DFT (PBE) gives ordered Ga0.5Al0.5Sb [#12] (remark: without LO-TO splitting) a highest optical phonon frequency at Γ of 246 cm⁻¹.
HSE06+D3(BJ) gives SiSe2 [#122] (at the lattice parameters of SiS2) a calculated bandgap energy of 2.66 eV. Experiment gives unstrained SiSe2 (phase not stated) a band gap of 2.4 eV.
DFT-LDA gives ordered MnGa0.5Al0.5Ge [#99] (-2.4% isotropic strain within the (110) plane) (remark: doubtful: it includes the strain energy of another functional's geometry) an E(ε) − E(0) of -3.204 meV/atom.
DFT (PBE) predicts that cubic Ba2BiTaO6 [Fm-3m] has an average electron effective mass of 0.68 m0.
DFT-LDA gives pyrite-type ZnSe2 [#205] (remark: doubtful: it includes the strain energy of another functional's geometry) a formation energy per atom of -0.30 eV per atom.
DFT (r2SCAN) gives Mn3Co2Ni [#164] an electronic DOS in a window of about ±0.2 eV centered on the Fermi energy of 0.660 states/eV per atom, a spin polarisation in the vicinity of the Fermi level of 77.53 % and a largest local spin magnetic moment μ_spin of 3.393 Bohr magnetons.
PBE+D3(BJ) gives HfNBr [#166] (at the lattice parameters of HfNCl) a minimum optical phonon frequency ω_min at the Γ point (imaginary modes negative) of 92.46 cm⁻¹.
DFT (PBEsol) gives layered perovskite Sr2MoO4 [#139] (-1.5% isotropic strain within the (001) plane) an electronic DOS in a window of about ±0.2 eV centered on the Fermi energy of 0.291 states/eV per atom, an E(ε) − E(0) of 7.419 meV/atom and an average in-plane normal stress (+ tensile, − compressive) of -5.756 GPa.